Simulation summary

* cubic PtAl (space group P213, No. 198), Cl-on-Al substitution: PBEsol + defect scattering theory (remark: not checked against measurements; only the initial slope, as a whole at.% may add far less) residual resistivity in the dilute limit 168 μΩ cm per at.%
* AlRu (space group Pm-3m), randomly distributed substitutional Cl on Ru sites, 11.8 defects per 100 lattice sites, i.e. 24% of the Ru sublattice, static lattice, directionally averaged: LDA + Kubo-Greenwood on PBEsol geometries (remark: not checked against measurements; the true value may be far higher, owing to localization; the lattice partly rebuilt itself on relaxing) residual resistivity 286 μΩ cm, residual resistivity per defect concentration 24 μΩ cm per % of sites
* SiC (space group F-43m), slip by 1/6[11-2] on the (111) plane, glide set, ε⊥ = +3% (tension positive), work against the corresponding fixed normal stress included: HSE06 on r2SCAN geometries (remark: not checked against measurements) unstable stacking fault energy (relaxed only along the normal) 2945 mJ/m², fault energy after the whole slip (relaxed only along the normal) -15.9 mJ/m²
* amorphous MoO3 with 4.1 OH/nm² (model of the native oxide on Mo), tetrakis(dimethylamido)hafnium adsorbed on a full inhibitor layer of (dimethylamino)trimethylsilane (bound by SiMe3(NMe2) + H* → SiC3H9* + C2H7N; 2.7 per nm²), less one molecule per cell,, 1.46 nm² surface unit cell: transition-state theory on HSE06-D3(BJ)//r2SCAN+rVV10 (remark: not checked against measurements; one patch of a glass that a learned potential made; with estimated vibrations) Arrhenius activation energy of molecular desorption (250 °C) 1.12 eV, log10 of the rate constant of molecular desorption in s⁻¹ (150 °C) 6.6, log10 of the rate constant of molecular desorption in s⁻¹ (250 °C) 9.1, log10 of the rate constant of molecular desorption in s⁻¹ (350 °C) 10.9
* CH3CH2CH2CH2(ads) → CH3CH2CH2CH(ads) + H(ads) on the Ir(111) surface: RPBE//rev-vdW-DF2 activation barrier from the adsorbed reactant 0.35 eV
* amorphous In-Ga-O with In:Ga = 2:1, In atom (neighbours O at 2.09, 2.12, 2.16, 2.23 and 2.24 Å; nearest metal Ga at 3.16 Å; 4.3 Å from the defect) at an O vacancy (charge +1; the missing O was bonded to 1 In and 2 Ga; nearest metals Ga at 1.8 Å, Ga at 2.1 Å, In at 2.3 Å, In at 3.1 Å and In at 3.5 Å): LAK on r2SCAN geometries (remark: a learned potential made the glass; it may ionize in a larger cell; this form is never the stable one in HSE06) net s spin on the atom (in its PAW sphere) 0.003 electrons, net p spin on the atom (in its PAW sphere) 0.000 electrons, net d spin on the atom (in its PAW sphere) 0.000 electrons
* gas-phase MoF3Cl2 fragmenting into MoF2Cl2 and atomic fluorine: r2SCAN-D4//ωB97X-D3(BJ) (remark: not checked against measurements) bond dissociation energy at 0 K 3.99 eV
* bulk AlF3 (space group R-3c), etch reaction AlF3(s) + 2 HI(g) → AlFI2(g) + 2 HF(g): rev-vdW-DF2//r2SCAN+rVV10 (remark: only r2SCAN+rVV10 has a lab check's verdict) overall reaction energy per atom removed 3.52 eV
* bare ruthenium(0001) versus amorphous Al2O3, OH coverage 7.2 nm⁻², initial uptake of tricarbonyl(trimethylenemethane)ruthenium after the inhibitor acetic acid (100 Pa; a layer with a one-molecule gap in each cell wherever it stays), precursor gas at 10 Pa: transition-state theory on rev-vdW-DF2//r2SCAN+rVV10 (no better than guessing on published processes) (remark: this method missed its lab check on sticking probabilities; first steps on ideal surfaces, not a film's selectivity; one patch of a glass that a learned potential made; the slab has a lower form; this approach missed its lab check on selectivity; uptake on Al2O3 is rough; uptake on Ru(0001) is rough) log10 of the uptake rate on Ru(0001) over that on Al2O3 (150 °C) -3.7, log10 of the uptake rate on Ru(0001) over that on Al2O3 (250 °C) -2.9, log10 of the uptake rate on Ru(0001) over that on Al2O3 (350 °C) -2.4
* the reaction cyclo[C(CH2CH3)CH2CH2CH2CH2]* → cyclo[C(CH2CH3)CH2CH2CH2CH]* + H* on Ru(10-15): harmonic transition-state theory on RPBE//rev-vdW-DF2 log10 of the forward rate constant in s⁻¹ (200 °C) 12.9, log10 of the forward rate constant in s⁻¹ (300 °C) 13.0, log10 of the forward rate constant in s⁻¹ (400 °C) 13.0, log10 of the backward rate constant in s⁻¹ (300 °C, per site at unit coverages) 6.4
* GaAs(110) slab, initially bare, with Cl surface coverage of 13.3 atoms per square nanometre, surface unit cell of 1.35 nm²: r2SCAN+rVV10 (remark: a rebuilt layer, which a real surface needn't reach; this method missed its lab check on level shifts) highest occupied level of the slab (relative to vacuum) -7.19 eV, lowest unoccupied level of the slab (relative to vacuum) -5.90 eV
* rutile TiO2 with 2 Ti replaced by Sc and 1 oxygen vacancy in a supercell of 8 formula units, Imm2 configuration, lowest in energy of those found, (110) film with biaxial strain η = 0%: GGA-PBEsol (remark: not checked against measurements; for one orientation of the dopants) strain energy relative to the stress-free cell 0.0 meV per formula unit, mean in-plane stress (positive if tensile) 0.0 GPa
* Si0.5Ge0.5(100)-(2×1), initially with one H on each dimer atom, in which 3.3 H per nm² have been swapped for Br, reaction H(surface) + 1/2 Br2(g) → Br(surface) + 1/2 H2(g), surface unit cell of 1.23 nm²: r2SCAN+rVV10 (remark: this method missed its lab check on metals; one random arrangement of the alloy) mean reaction energy (from zero up to this coverage) -1.45 eV
* 6-atom molybdenum cluster on the (110) surface of tantalum, minimum-energy configuration found, non-reacted with the surface: GGA-PBEsol (remark: the same calculation in r2SCAN+rVV10 missed its lab check) binding energy per atom against isolated adatoms (positive if bound) 0.65 eV, energy to detach one atom as an isolated adatom 1.00 eV, energy per atom relative to the bulk metal 0.64 eV, binding energy per atom against free atoms (positive if bound) 6.48 eV, energy to split into adsorbed clusters of 4 and 2 atoms 1.05 eV, energy to split into adsorbed clusters of 3 and 3 atoms 1.35 eV
* an isolated pair of neutral Fe and Ge atoms, lowest electronic state found, relative to the separate atoms: scalar-relativistic ωB97M-V (remark: not checked against measurements) interaction energy (0.6 Å apart) 713.8 eV, interaction energy (0.7 Å apart) 427.1 eV, interaction energy (0.8 Å apart) 260.7 eV, interaction energy (0.9 Å apart) 159.2 eV, interaction energy (1 Å apart) 97.91 eV, interaction energy (1.1 Å apart) 60.62 eV
* the gas-phase ion-pair formation e⁻ + YH(OMe)2 → Y(OMe)2⁺ + H⁻ + e⁻: CCSD(T)//ωB97X-D3(BJ) (remark: not checked against measurements) thermochemical threshold energy at 0 K 7.71 eV
* hafnon (HfSiO4), vacancy–vacancy complex (VSi–VO), charge -1, spin 1/2, about C1 symmetry, nucleus: Hf with 8 O at 1.99 to 2.41 Å, 2.13 Å from the atom with the most spin: PBEsol on HSE06 geometries (remark: this charge is never the stable one) net spin on the atom (in its Voronoi cell) -0.006 electrons
* the gas-phase dissociative electron attachment e⁻ + Pt(MeCp)Me3 → Pt(MeCp)Me2 + CH3⁻: B2GP-PLYP-D3(BJ)//ωB97X-D3(BJ) (remark: not checked against measurements) thermochemical threshold energy at 0 K 2.35 eV
* gaseous GaMe2(OiPr)⁺, doublet, cation of: isopropoxodimethylgallium: ωB97X-D3(BJ) Hirshfeld charge on the Ga atom 0.65 e, Hirshfeld charge on each methyl ligand -0.02 e, Hirshfeld charge on the isopropoxo ligand 0.39 e, Hirshfeld spin population on the Ga atom 0.01, Hirshfeld spin population on each methyl ligand 0.02, Hirshfeld spin population on the isopropoxo ligand 0.95
* the gas-phase dissociative ionization e⁻ + SnMe3(NHMe) → SnMe2(NHMe) + CH3⁺ + 2 e⁻: B2GP-PLYP-D3(BJ)//ωB97X-D3(BJ) (remark: not checked against measurements) thermochemical threshold energy at 0 K 12.55 eV
* the reaction Al(CH3CH(CH2)CH3)(CH3)* → Al(CH3)* + CH3CH(CH2)CH3* on Al-terminated Al3Ta(110): r2SCAN+rVV10//rev-vdW-DF2 (remark: this method puts whole depositions too far uphill) reaction energy (each species adsorbed separately) 0.38 eV
* amorphous In-Zn-O with In:Zn = 1:2, O atom (bonded to 3 In and 2 Zn; 3.43 Å from the defect) at an O vacancy (charge 0; the missing O was bonded to 2 In and 2 Zn; nearest metals In at 1.5 Å, Zn at 1.9 Å, In at 2.6 Å, Zn at 3.0 Å and Zn at 3.0 Å): r²SCAN (remark: not checked against measurements; a learned potential made the glass; with the core hole its sign may differ) initial-state O 1s binding-energy shift (relative to its element's mean in the defect-free film) 0.21 eV, initial-state O 1s binding-energy shift (relative to the same atom without the defect) -0.04 eV
* clean C54-TiSi2(001) surface, dicarbonyl(cyclopentadienyl)(ethyl)ruthenium adsorbed, 1.57 nm² surface unit cell: transition-state theory on r2SCAN+rVV10 (remark: not checked against measurements; includes a rearrangement of the surface; the adsorbed molecule has a nearly broken bond; the slab has a lower form) Arrhenius activation energy of molecular desorption (250 °C) 2.85 eV, log10 of the prefactor of molecular desorption in s⁻¹ (250 °C) 22.4, log10 of the rate constant of molecular desorption in s⁻¹ (150 °C) -11.6, log10 of the rate constant of molecular desorption in s⁻¹ (250 °C) -5.0, log10 of the rate constant of molecular desorption in s⁻¹ (350 °C) -0.7, log10 of the rate constant of molecular desorption in s⁻¹ (450 °C) 2.5
* bare (-111) surface of monoclinic HfO2, C atom (in C5H7O2; bonded to 3 H and C; one of 2 alike) of reacted acetylacetone (enol) (split into C5H7O2 (on Hf) and H (on O)), θ = 0.76 nm⁻²: r2SCAN+rVV10 (remark: other products may be lower) shortest bond length C-H 1.09 Å, longest bond length C-H 1.10 Å, bond length C-C 1.50 Å, height above the adsorbate-free surface's top heavy atom 2.3 Å